First-principles data

crystal & symmetry & system & method & remark & basal-plane resistivity due to electron-phonon scattering at 300 K [μΩ cm] & phonon-induced electrical resistivity in the c direction at 300 K [μΩ cm] & electron-phonon interaction constant lambda & conduction-electron mean free path at 300 K [nm] \\
\hline
Sc$_4$Ir$_2$Pt & R$\bar{3}$m & - & r2SCAN & - & 15.56 & 16.01 & 0.234 & 9.926 \\
HfZrSn & I4mm & fixed HfNbSn cell & r2SCAN & - & 45.60 & 22.89 & 0.204 & 10.81 \\
Pd$_2$NiSi$_6$ & P$\bar{3}$m1 & - & r2SCAN & - & 22.57 & 31.23 & 0.529 & 6.441 \\
SrPd$_2$Au$_4$ & I4/mmm & - & r2SCAN & - & 12.02 & 24.61 & 0.204 & 17.48 \\
LaAg$_2$Al$_2$ & I4/mmm & - & r2SCAN & - & 21.07 & 14.96 & 0.428 & 7.248 \\
BaPd$_2$Al & P6$_3$/mmc & - & r2SCAN & - & 15.68 & 110.8 & 0.349 & 7.792 \\
Pt$_3$AuZn$_4$ & P4/mmm & - & r2SCAN & - & 7.096 & 5.612 & 0.339 & 22.31 \\
ordered Zn$_{0.75}$Mg$_{0.25}$ & P6$_3$/mmc & fixed Zn$_3$Al cell & PBEsol & - & 8.692 & 7.471 & 0.467 & 11.56 \\
Pd$_3$Pt & I4/mmm & fixed Rh$_3$Pt cell & r2SCAN & - & 9.463 & 11.39 & 0.401 & 6.711 \\
NiAs-type titanium arsenide & - & pressure: 2 GPa & PBEsol & - & 49.24 & 24.53 & 0.345 & 3.646 \\
TiMoCN & P$\bar{3}$m1 & - & r2SCAN & - & 36.37 & 149.4 & 0.590 & 2.543 \\
Ti2VPt & P4/mmm & on the lattice of Hf2VPt & PBEsol & - & 35.96 & 61.28 & 0.747 & 2.249 \\
molybdenum tetraboride & P6$_3$/mmc & - & r2SCAN & - & 26.04 & 4.049 & 0.204 & 26.53 \\
YNiSiN & P4/nmm & fixed LaNiSiN cell & r2SCAN & - & 31.64 & 81.31 & 0.490 & 4.369 \\
Rh$_3$Al & P6$_3$/mmc & - & r2SCAN & - & 30.93 & 29.48 & 0.385 & 4.976 \\
NiCu2Al & P4/mmm & - & r2SCAN & - & 6.197 & 9.076 & 0.230 & 12.87 \\
Sc4C2SSe & P-6m2 & - & PBEsol & doubtful & 42.16 & 139.1 & 0.192 & 11.42 \\
BaCaPtAl & R3m & - & r2SCAN & - & 63.24 & 132.9 & 0.815 & 2.799 \\
MgYCu$_2$Si$_2$ & P$\bar{3}$m1 & - & r2SCAN & - & 22.68 & 22.38 & 0.460 & 7.291 \\
Zr2Ti3Ir & R-3m & - & r2SCAN & - & 62.52 & 50.22 & 0.463 & 2.745 \\
YNb$_2$B$_6$ & P6/mmm & - & r2SCAN & - & 10.48 & 13.62 & 0.409 & 10.66 \\
WPt$_2$Ni & I4/mmm & - & r2SCAN & - & 18.73 & 34.12 & 0.371 & 5.935 \\
SrYRu2Ge2 & P4mm & on the lattice of SrCaRu2Ge2 & r2SCAN & - & 90.32 & 105.1 & 0.399 & 2.762 \\
WRh$_5$ & P$\bar{6}$2m & - & r2SCAN & - & 19.41 & 12.85 & 0.370 & 5.644 \\